First-principles data

r2SCAN+rVV10 gives Li$_{2}$ZnAt$_{4}$ [I$\bar{4}$2m, #121] an electrons per atom (filled shells, Zn 3d) of 10, a band centre from the valence band top (filled shells, Zn 3d) of -6.23 eV, an electrons per atom (filled shells, At 6p) of 5.6 and a band centre from the valence band top (filled shells, At 6p) of -1.32 eV. r2SCAN shifted to the HSE06 gap predicts that Li$_{3}$GaF$_{6}$ [Pna2$_{1}$, #33] has a refractive index at long wavelengths of 1.41, an electronic permittivity of 1.98, a refractive index at 589 nm of 1.41, a birefringence at long wavelengths of 0.011, a birefringence at 589 nm of 0.012 and a Abbe number of 120. r2SCAN+rVV10 predicts that C$_{7}$H$_{3}$KN$_{2}$O$_{6}$ [C2/c, #15] has a mean Bader charge (K) of 0.89 e, a mean Bader charge (C) of 0.34 e, a mean Bader charge (O) of -0.75 e, a mean Bader charge (N) of 0.38 e and a mean Bader charge (H) of 0.17 e. r2SCAN meta-GGA gives α-GdB$_{3}$O$_{6}$ an elastic constant (C44) of 96.5 GPa, an elastic constant (C55) of 97.2 GPa, an elastic constant (C66) of 40.4 GPa, an elastic constant (C15) of 40.4 GPa, an elastic constant (C25) of 27.5 GPa and an elastic constant (C35) of 43.1 GPa. r2SCAN meta-GGA gives TiIr$_{2}$Be [Fm$\bar{3}$m, #225] a permittivity at 633 nm (ε1) of 18 and a permittivity at 633 nm (ε2) of 35. r2SCAN+rVV10 gives C$_{14}$H$_{13}$PS [P2$_{1}$, #4] an elastic constant (C46) of 0.7 GPa. r2SCAN meta-GGA predicts that Mg$_{2}$HfO$_{4}$ [Fd$\bar{3}$m, #227] has a bulk modulus of 157 GPa. r2SCAN meta-GGA predicts that SrPd$_{9}$Ge$_{3}$ [C2/m, #12] has a reflectance (450 nm) of 52 %, a reflectance (550 nm) of 58 %, a reflectance (633 nm) of 61 % and a reflectance (650 nm) of 61 %.